Calculated properties

According to DFT-PBE, Ca3Cu2O4Br2 (space group I4/mmm) has a mass density of 4.02 g/cc, a signed distance to the hull of all other phases (positive above) of -1 meV/atom, a cohesive energy Ec of 4.41 eV per atom and a density of states at the Fermi level of 0.14 per eV per atom. At the r²SCAN+rVV10 level, sulvanite-type Cu3NbS4 shows a mass density of 4.25 g/cc, a signed distance to the hull of all other phases (positive above) of -28 meV/atom and a cohesive energy Ec of 4.62 eV per atom. According to DFT-r2SCAN, LaAuAl (space group P-62m) has a mass density of 8.41 g/cc, a signed distance to the hull of all other phases (positive above) of -13 meV/atom, a cohesive energy Ec of 4.46 eV per atom and a density of states at the Fermi level of 0.41 per eV per atom. At the DFT-PBE level, LiBaVS4 (space group I222) shows a mass density of 2.95 g/cc and a cohesive energy Ec of 4.36 eV per atom. According to r²SCAN+rVV10, cubic CsHgCl3 (space group Pm-3m) has a mass density of 4.96 g/cc, a cohesive energy Ec of 2.59 eV per atom and a density of states at the Fermi level of 0.037 per eV per atom. According to r²SCAN+rVV10, K2SiB6P (space group R-3m) has a mass density of 2.36 g/cc, a signed distance to the hull of all other phases (positive above) of 78 meV/atom and a cohesive energy Ec of 4.98 eV per atom. According to r²SCAN+U, K2MnP2O7 (space group P1) has a mass density of 2.70 g/cc and a signed distance to the hull of all other phases (positive above) of 27 meV/atom. According to DFT-PBE, VFe6Ge6 (space group P6/mmm) has a mass density of 7.83 g/cc, a signed distance to the hull of all other phases (positive above) of 33 meV/atom, a cohesive energy Ec of 4.53 eV per atom and a density of states at the Fermi level of 0.44 per eV per atom. At the DFT-PBE level, the Li-Pt-Al compound LiPtAl2 (space group Fm-3m) shows a mass density of 7.53 g/cc, a signed distance to the hull of all other phases (positive above) of -114 meV/atom, a cohesive energy Ec of 4.32 eV per atom and a density of states at the Fermi level of 0.25 per eV per atom. According to DFT-r2SCAN, the osmium gallium germanide Os3Ga2Ge3 (space group P-4n2) has a mass density of 12.79 g/cc, a signed distance to the hull of all other phases (positive above) of 28 meV/atom and a cohesive energy Ec of 5.31 eV per atom. According to r²SCAN+rVV10, the nickel manganese chromium selenide NiMn2Cr2Se6 (space group P-3m1) has a mass density of 5.82 g/cc, a cohesive energy Ec of 3.96 eV per atom and a density of states at the Fermi level of 0.121 per eV per atom. At the DFT-r2SCAN level, the sodium manganese phosphide Na2MnP (space group P4/nmm) shows a mass density of 2.39 g/cc, a signed distance to the hull of all other phases (positive above) of 43 meV/atom, a cohesive energy Ec of 2.68 eV per atom and a density of states at the Fermi level of 0.16 per eV per atom. According to DFT-r2SCAN, the rhenium osmium boride Re7Os2B3 (space group P-6m2) has a mass density of 18.97 g/cc, a signed distance to the hull of all other phases (positive above) of 38 meV/atom, a cohesive energy Ec of 7.49 eV per atom and a density of states at the Fermi level of 0.47 per eV per atom. According to DFT-r2SCAN, NaAg2RhF6 (space group Fm-3m) has a mass density of 5.57 g/cc and a cohesive energy Ec of 3.52 eV per atom. According to r²SCAN+rVV10, Y(OH)3 (space group Pmn21) has a mass density of 3.63 g/cc and a cohesive energy Ec of 4.95 eV per atom. Measurements on Y(OH)3 (hexagonal, P63/m) find a density of 3.81 g/cm³. According to DFT-r2SCAN, the copper manganese oxide Cu2MnO4 (space group Fd-3m) has a mass density of 5.80 g/cc, a signed distance to the hull of all other phases (positive above) of 134 meV/atom, a cohesive energy Ec of 4.36 eV per atom and a density of states at the Fermi level of 0.17 per eV per atom. At the DFT-r2SCAN level, CsMnFe2Se4 (space group P2) shows a mass density of 4.08 g/cc, a signed distance to the hull of all other phases (positive above) of 21 meV/atom and a cohesive energy Ec of 3.76 eV per atom. According to DFT-r2SCAN, the ytterbium boride Yb2B3 (space group Cmcm) (ISPIN = 1) has a mass density of 8.95 g/cc, a cohesive energy Ec of 4.92 eV per atom and a density of states at the Fermi level of 1.028 per eV per atom. According to DFT-r2SCAN, ordered Hf0.75Zr0.25Os (space group I4/mmm) has a mass density of 16.77 g/cc, a signed distance to the hull of all other phases (positive above) of 1 meV/atom, a cohesive energy Ec of 7.89 eV per atom and a density of states at the Fermi level of 0.13 per eV per atom. At the DFT-PBE level, the cesium aluminum sulfide CsAlS2 (space group Fddd) shows a mass density of 2.85 g/cc, a signed distance to the hull of all other phases (positive above) of -127 meV/atom and a cohesive energy Ec of 3.92 eV per atom. According to r²SCAN+U, LiVO2(SO4) (space group Pna21) has a mass density of 2.79 g/cc and a signed distance to the hull of all other phases (positive above) of 77 meV/atom. At the DFT-r2SCAN level, the nickel cobalt selenide Ni3Co2Se5 (space group C2) shows a mass density of 5.70 g/cc, a cohesive energy Ec of 3.85 eV per atom and a density of states at the Fermi level of 0.205 per eV per atom. At the r²SCAN+U+rVV10 level, the potassium manganese oxide KMnO2 (space group C2/m) shows a mass density of 4.09 g/cc and a signed distance to the hull of all other phases (positive above) of 6 meV/atom. At the DFT-PBE level, Sb2O3 (space group P-3m1) shows a mass density of 3.82 g/cc, a signed distance to the hull of all other phases (positive above) of 18 meV/atom and a cohesive energy Ec of 4.22 eV per atom. Experiment gives Sb2O3 (phase not stated) a cohesive energy of 4.14 eV per atom (heats of formation). Experiment gives Sb2O3 (valentinite, Pccn) a density of 5780 kg/m³ (293 K).